YRuRh2Ga4 [R-3m]
functional: r2SCAN
unscreened plasma energy of free electrons: 3.93 eV
least unscreened plasma energy over polarisations: 2.00 eV
lowest plasmon: 17.59 eV
plasmonic quality −ε1/ε2 at 633 nm: 0.03
sunlight absorbed by an opaque piece: 46 %
daylight through a 10 nm film: 27 %

Ba2Mg4SnGe3 [P-4m2]
functional: r2SCAN
unscreened plasma energy of free electrons: 4.22 eV
least unscreened plasma energy over polarisations: 0.46 eV
lowest plasmon: 11.70 eV
sunlight absorbed by an opaque piece: 50 %
daylight through a 10 nm film: 27 %
width of hyperbolic range: 0.97 eV

CuAu [Pmma]
functional: r2SCAN
unscreened plasma energy of free electrons: 8.31 eV
least unscreened plasma energy over polarisations: 7.92 eV
plasmonic quality −ε1/ε2 at 633 nm: 1.1
sunlight absorbed by an opaque piece: 22 %
daylight through a 10 nm film: 39 %
width of hyperbolic range: 0.00 eV

V2W5Mo5 [C2/m]
functional: r2SCAN
unscreened plasma energy of free electrons: 6.81 eV
least unscreened plasma energy over polarisations: 6.46 eV
lowest plasmon: 15.67 eV
plasmonic quality −ε1/ε2 at 633 nm: 0.01
sunlight absorbed by an opaque piece: 36 %
daylight through a 10 nm film: 17 %

WIr [P4/mmm]
functional: r2SCAN
unscreened plasma energy of free electrons: 7.35 eV
least unscreened plasma energy over polarisations: 6.76 eV
lowest plasmon: 9.22 eV
sunlight absorbed by an opaque piece: 38 %
daylight through a 10 nm film: 15 %
width of hyperbolic range: 0.00 eV

CaScMgIn [F-43m]
functional: r2SCAN
unscreened plasma energy of free electrons: 2.71 eV
lowest plasmon: 11.50 eV
plasmonic quality −ε1/ε2 at 633 nm: 0.23
sunlight absorbed by an opaque piece: 44 %
daylight through a 10 nm film: 33 %
mean interband ε2 from 800 to 2500 nm: 38

SrNiCuGa [R3m]
functional: r2SCAN
unscreened plasma energy of free electrons: 5.57 eV
least unscreened plasma energy over polarisations: 2.70 eV
lowest plasmon: 5.66 eV
plasmonic quality −ε1/ε2 at 633 nm: 0.41
sunlight absorbed by an opaque piece: 38 %
daylight through a 10 nm film: 43 %

ScIr4Al3 [P4/mmm]
functional: r2SCAN
unscreened plasma energy of free electrons: 3.40 eV
least unscreened plasma energy over polarisations: 3.19 eV
lowest plasmon: 20.12 eV
sunlight absorbed by an opaque piece: 50 %
daylight through a 10 nm film: 27 %
width of hyperbolic range: 0.00 eV

La2Pt5Si [Imm2]
functional: r2SCAN
unscreened plasma energy of free electrons: 4.06 eV
least unscreened plasma energy over polarisations: 2.24 eV
lowest plasmon: 11.50 eV
plasmonic quality −ε1/ε2 at 633 nm: 0.26
sunlight absorbed by an opaque piece: 43 %
daylight through a 10 nm film: 28 %

TmRhIn [P-62m]
functional: r2SCAN
unscreened plasma energy of free electrons: 3.37 eV
least unscreened plasma energy over polarisations: 2.92 eV
lowest plasmon: 13.67 eV
plasmonic quality −ε1/ε2 at 633 nm: 0.12
sunlight absorbed by an opaque piece: 40 %
daylight through a 10 nm film: 32 %

Y12Ni6Te [Im-3]
functional: r2SCAN
unscreened plasma energy of free electrons: 1.45 eV
lowest plasmon: 12.87 eV
sunlight absorbed by an opaque piece: 46 %
daylight through a 10 nm film: 26 %
mean interband ε2 from 800 to 2500 nm: 36

MnPdAuZn [I-4m2]
functional: r2SCAN
unscreened plasma energy of free electrons: 6.14 eV
least unscreened plasma energy over polarisations: 5.62 eV
plasmonic quality −ε1/ε2 at 633 nm: 0.46
sunlight absorbed by an opaque piece: 36 %
daylight through a 10 nm film: 33 %
width of hyperbolic range: 0.00 eV